Calculated properties

InP (F-43m), in shear on (111) along [11-2], other stresses relaxed | r2SCAN | d$_{min}$(In–P) at peak stress (neighbor pairs of the unstrained lattice) 2.54 Å | longest In-P distance at maximum stress among pairs that are neighbours in the undeformed lattice 2.63 Å